According to r2SCAN meta-GGA, AuPd2Zn9 (space group P4/mmm, No. 123) has a V/N of 14.2 Å³/atom. According to r2SCAN meta-GGA, InPtTe (space group Pca21, No. 29) has a Pt 5d PDOS at EF (states/eV/Pt atom) of 0.32, an In 5s PDOS at EF (states/eV/In atom) of 0.079, an In 5p PDOS at EF (states/eV/In atom) of 0.39, a Te 5s PDOS at EF (states/eV/Te atom) of 0.026 and a Te 5p PDOS at EF (states/eV/Te atom) of 0.81. At the r²SCAN shifted to the HSE06 gap level, BaMgMo2O8 (space group P-3m1, No. 164) shows a lowest photon energy with direct absorption coefficient α_dir ≥ 1 μm⁻¹ of 5.89 eV, a computed blueshift of the absorption onset from the bandgap of 0.19 eV, a lowest photon energy with direct absorption coefficient α_dir ≥ 10 μm⁻¹ of 5.94 eV, a 589 nm absorption coefficient due to k-conserving transitions of 0.00 per μm and a photovoltaic efficiency limit of a 0.5 μm film from direct optical transitions of 0.0 %. According to r2SCAN meta-GGA, the 121Sb Mössbauer spectrum of C2SbSiTi4 (space group P-6m2, No. 187) has an isomer shift (IS) at the Sb site relative to InSb of -0.04 mm/s, an electric quadrupole interaction parameter eQV_zz for antimony of 11.60 mm/s, a Vzz at the Sb nucleus of -26.5 ×10²¹ V/m² and an EFG asymmetry (Sb) of 0.00. According to r²SCAN+rVV10, BiCl3 (space group P-31m, No. 162) has a distance to the convex hull of 33 meV per atom, an atomisation energy per atom of 2.82 eV atom⁻¹, a crystal density of 4.23 g/cc and a formation energy per atom including spin-orbit coupling of -1.087 eV atom⁻¹. Experiment gives BiCl3 (Pna21) a cohesive energy of 951.2 kJ/mol (298 K, standard enthalpy of atomisation) and a density of 4.75 g/cm³ (printed as specific gravity). Experiment gives BiCl3 (phase not stated) a formation enthalpy of -379 kJ/mol, or -0.982 eV/atom (298 K). According to r²SCAN+rVV10, Br6CdRb2Sr (space group P21/c, No. 14) has a conduction-band density-of-states effective mass of 0.45 m_0, a conduction-band effective DOS at 300 K of 7.6e+18 cm^-3, a CB1–CB2 separation of 0.26 eV, a hole effective mass mh* of 8.4 m_0, a m*_DOS,h of 12 m_0 and a valence band effective density of states Nv at 300 K of 1.1e+21 cm^-3. According to r²SCAN+rVV10, CsHgNdTe3 (space group Cmcm, No. 63) (remark: 4f levels left out) has a distance to the convex hull of 0.0 meV per atom, a crystal density of 6.28 g/cc and a formation energy per atom including spin-orbit coupling of -1.203 eV atom⁻¹. At the r2SCAN meta-GGA level, H9Rb2Re (space group P-62m, No. 189) shows a bulk-to-shear modulus ratio of 2.34, a vl of 2.71 km s⁻¹, a transverse speed of sound of 1.41 km s⁻¹, a Debye sound velocity vD of 1.58 km s⁻¹, a ΘD of 197 K and a minimal lattice thermal conductivity (k_min) of 0.54 W/mK.